Rb2O2 in Immm | r2SCAN | mass per unit volume: 3.80 g/cc | formation energy with respect to competing phases: -94 meV per atom | E<sub>coh</sub> per atom: 2.91 eV atom⁻¹ [lab value: density 3.65 g/cm³ (273 K)]
rock-salt YBi in Fm-3m | r2SCAN | mass per unit volume: 7.83 g/cc | formation energy with respect to competing phases: -282 meV per atom | E<sub>coh</sub> per atom: 4.33 eV atom⁻¹ | total DOS at the Fermi energy: 0.11 per eV per atom
triclinic Ag<sub>2</sub>HgSnSe<sub>3</sub>S in P1 | r²SCAN+rVV10 | mass per unit volume: 6.38 g/cc | formation energy with respect to competing phases: 15 meV per atom | E<sub>coh</sub> per atom: 2.99 eV atom⁻¹
Hg2Nb2O7 in Fd-3m | r²SCAN+rVV10 | mass per unit volume: 8.13 g/cc | formation energy with respect to competing phases: -17 meV per atom | E<sub>coh</sub> per atom: 5.21 eV atom⁻¹
orthorhombic CuInSeS in I2<sub>1</sub>2<sub>1</sub>2<sub>1</sub> | r2SCAN | mass per unit volume: 5.27 g/cc | formation energy with respect to competing phases: 5 meV per atom | E<sub>coh</sub> per atom: 3.54 eV atom⁻¹
tetragonal CdBe<sub>4</sub>Te<sub>5</sub> in I-4 | r²SCAN+rVV10 | mass per unit volume: 5.34 g/cc | formation energy with respect to competing phases: 23 meV per atom | E<sub>coh</sub> per atom: 3.39 eV atom⁻¹
LiDySe2 in R-3m | r²SCAN+rVV10 | mass per unit volume: 5.97 g/cc | formation energy with respect to competing phases: -64 meV per atom
hexagonal SmZn<sub>3</sub>P<sub>3</sub> in P6<sub>3</sub>/mmc | r2SCAN | mass per unit volume: 5.29 g/cc | formation energy with respect to competing phases: -23 meV per atom
monoclinic In<sub>8</sub>Te<sub>12</sub>S<sub>3</sub> in C2/c | r²SCAN+rVV10 | mass per unit volume: 5.69 g/cc | formation energy with respect to competing phases: -12 meV per atom | E<sub>coh</sub> per atom: 3.09 eV atom⁻¹
rhombohedral TiNbC<sub>2</sub> in R-3m | r2SCAN | mass per unit volume: 6.39 g/cc | formation energy with respect to competing phases: 7 meV per atom | E<sub>coh</sub> per atom: 7.42 eV atom⁻¹ | total DOS at the Fermi energy: 0.30 per eV per atom
cubic V<sub>2</sub>WMo in F-43m | r2SCAN | mass per unit volume: 10.95 g/cc | formation energy with respect to competing phases: 18 meV per atom | E<sub>coh</sub> per atom: 5.83 eV atom⁻¹ | total DOS at the Fermi energy: 0.89 per eV per atom
tetragonal CoPdSi in P4/nmm | revTPSS | mass per unit volume: 8.69 g/cc | total DOS at the Fermi energy: 0.64 per eV per atom
hexagonal La<sub>5</sub>CuBi<sub>3</sub> in P6<sub>3</sub>/mcm | r²SCAN+rVV10 | mass per unit volume: 8.22 g/cc | formation energy with respect to competing phases: 30 meV per atom | E<sub>coh</sub> per atom: 4.56 eV atom⁻¹ | total DOS at the Fermi energy: 0.79 per eV per atom
orthorhombic Mg<sub>7</sub>CrMo<sub>16</sub>O<sub>32</sub> in I222 | r²SCAN+U | mass per unit volume: 5.54 g/cc | formation energy with respect to competing phases: 30 meV per atom
tetragonal ThRh<sub>2</sub>Si<sub>2</sub> in I4/mmm | r2SCAN | mass per unit volume: 9.61 g/cc | formation energy with respect to competing phases: -62 meV per atom | E<sub>coh</sub> per atom: 6.36 eV atom⁻¹ | total DOS at the Fermi energy: 0.55 per eV per atom
Zr2MoPd in Fm-3m | r²SCAN+rVV10 | mass per unit volume: 8.80 g/cc | formation energy with respect to competing phases: 58 meV per atom | E<sub>coh</sub> per atom: 5.95 eV atom⁻¹ | total DOS at the Fermi energy: 0.42 per eV per atom
Hg7Cd8AuTe8S8 in P1 | r²SCAN+rVV10 | mass per unit volume: 6.72 g/cc | formation energy with respect to competing phases: 100 meV per atom | E<sub>coh</sub> per atom: 2.38 eV atom⁻¹ | total DOS at the Fermi energy: 0.20 per eV per atom
antiperovskite La<sub>3</sub>SnN | r2SCAN | mass per unit volume: 6.83 g/cc | formation energy with respect to competing phases: -39 meV per atom | E<sub>coh</sub> per atom: 5.11 eV atom⁻¹ | total DOS at the Fermi energy: 0.63 per eV per atom
tetragonal Ca<sub>2</sub>AlO<sub>3</sub>I in P4/nmm | r2SCAN | mass per unit volume: 4.12 g/cc | formation energy with respect to competing phases: 41 meV per atom | E<sub>coh</sub> per atom: 5.46 eV atom⁻¹
rock-salt LaO in Fm-3m | r2SCAN | mass per unit volume: 7.54 g/cc | formation energy with respect to competing phases: 13 meV per atom | E<sub>coh</sub> per atom: 6.44 eV atom⁻¹ | total DOS at the Fermi energy: 0.52 per eV per atom
orthorhombic BaErAgSe<sub>3</sub> in Cmcm | r²SCAN+rVV10 | mass per unit volume: 6.84 g/cc | formation energy with respect to competing phases: -19 meV per atom
PKU-5 (Al4B6O15) | r2SCAN | mass per unit volume: 2.80 g/cc | formation energy with respect to competing phases: -6 meV per atom | E<sub>coh</sub> per atom: 6.65 eV atom⁻¹
cubic Cu<sub>6</sub>TaNbSe<sub>8</sub> in F-43m | r2SCAN | mass per unit volume: 5.88 g/cc | formation energy with respect to competing phases: 0 meV per atom | E<sub>coh</sub> per atom: 4.23 eV atom⁻¹
hexagonal Ba<sub>3</sub>As<sub>2</sub>P in P-62m | r²SCAN+rVV10 | mass per unit volume: 4.72 g/cc | formation energy with respect to competing phases: 9 meV per atom | E<sub>coh</sub> per atom: 4.01 eV atom⁻¹